When Cu substituting for Sn in SnGe3Se3Te (R3m) (1 in 4) is calculated with PBEsol (remark: doubtful: it relaxed to a cell whose proportions differ from the given one's by over 8%), the ΔE_sub is 0.85 eV. When substitutional S on the As site in Rb2GeAs2 (Ibam) (1 in 12) is calculated with PBEsol (remark: doubtful: it relaxed to a cell whose proportions differ from the given one's by over 8%), the ΔE_sub is -0.53 eV. When Cl substituting for Cu in LaCuO3 (R-3c) (1 in 8) is calculated with r²SCAN (remark: doubtful), the ΔE_sub is 4.71 eV. When Pt substituting for Rh in CrRh2Sn (P4/mmm) (1 in 16) is calculated with WC (remark: doubtful: it includes the strain energy of another functional's geometry), the ΔE_sub is -0.06 eV.